r2SCAN gives YCoGe₂ (yttrium cobalt germanide) (Immm) an electronic DOS at the Fermi energy of 0.34 per eV per atom.
r²SCAN+rVV10 predicts that FeTaTe5 (Cmcm) has a Fe-projected spin moment magnitude from a calculation with spin-orbit coupling of 2.43 Bohr magnetons.
r2SCAN predicts that Zr₂Na₄Ge₃O₁₂ (R-3c) has an E_above_hull of 14 meV/atom, an energy of cohesion of 5.36 eV atom⁻¹ and a ρ of 3.91 g/cc.
r2SCAN gives AgMgPdF₆ (silver magnesium palladium fluoride) (C2/c) a C46 of 3.6 GPa.
r2SCAN predicts that Sc₂Sr₃Ge₃O₁₂ garnet has a n(O 2p) per atom summed over filled states of 5.1 and an occupied O 2p band centre relative to the VBM of -1.63 eV.
r2SCAN predicts that Ta6MoPt (I4/mmm) has an average Bader volume of Ta of 16.4 Å3, an average Bader volume of Mo of 17.8 Å3 and an average Bader volume of Pt of 21.8 Å3.
r2SCAN predicts that intermetallic Ti₃Pd₂In₃ (P-62m) has a net magnetization of 0.08 μB/atom.
r2SCAN predicts that Y(TeO3)F (P21/m) has a n(O 2p) per atom summed over filled states of 5.0, an occupied O 2p band centre relative to the VBM of -2.25 eV, a n(F 2p) per atom summed over filled states of 5.6 and an occupied F 2p band centre relative to the VBM of -3.51 eV.
r2SCAN gives Ba2NiCuAs2 (P-6m2) a bare Drude plasma energy of 2.91 eV, a minimum unscreened plasma energy over polarizations of 0.25 eV, a ħω of the lowest plasmon of 11.26 eV, an opaque-surface solar absorptance α_sol of 61 %, a luminous transmittance of a 10 nm thick film of 45 % and a bandwidth of hyperbolic dispersion of 0.32 eV.
r2SCAN predicts that Zr4Pd2N (Fd-3m) has a C11 of 259 GPa, a C12 of 117 GPa and a C44 of 55.4 GPa.
HSE06 gives C₈H₃NOS₂ (P2₁/c) a calculated energy gap of 3.58 eV.
r2SCAN predicts that intermetallic Ni₂Pt₈Zn (C2/m) has an average Bader volume of Ni of 10.0 Å3, an average Bader volume of Pt of 16.1 Å3 and an average Bader volume of Zn of 9.8 Å3.
r2SCAN predicts that intermetallic La₃Y₄In₄ (Immm) has a n(In 5s) per atom summed over filled states of 1.2, a band center ε_5s − EF of occupied In states of -5.55 eV, a n(In 5p) per atom summed over filled states of 2.5 and a band center ε_5p − EF of occupied In states of -1.42 eV.
r²SCAN+rVV10 predicts that Th₆PSe₃S₂ (C2/m) has an average Bader volume of Th of 23.4 Å3, an average Bader volume of P of 26.2 Å3, an average Bader volume of Se of 28.1 Å3 and an average Bader volume of S of 23.9 Å3.
r2SCAN predicts that intermetallic Mg₂RhGa₃ (P6₃/mmc) (remark: metallic, and in good metals electrons carry most of the heat) has a Pugh's ductility index (B/G) of 2.27, a longitudinal elastic wave velocity (vl) of 5.08 km s⁻¹, a transverse sound velocity of 2.68 km s⁻¹, an average sound speed v_avg of 2.99 km s⁻¹, a Debye temperature TD of 351 K and a minimum phonon thermal conductivity of 0.90 W/(m K).
r2SCAN predicts that intermetallic Ta₇W (R-3m) has a C11 of 307 GPa, a C12 of 170 GPa, a C13 of 164 GPa, a C33 of 308 GPa, a C44 of 66.4 GPa and a C14 of -4.6 GPa.